Q: What does r2SCAN+rVV10 give for a slab model of the orthorhombic Pca21 HfO₂ (100) surface (free-standing, 6 cation layers) (top and bottom surfaces each with 2 adsorbed NH₃ per 25 Å² cell, polar direction c) (remark: not checked against measurements; it may have no barrier to the lower form; only metastable)?
A: The ⟨M–O⟩ bond length of 3-coordinated surface O atoms is 2.13 Å, the mean Bader charge of 3-coordinate oxygen at the surface is -1.34 e, the average M–OH bond length for surface OH coordinated to 2 cations is 2.16 Å and the average Bader charge on surface OH groups coordinated to 2 metal atoms is -0.72 e.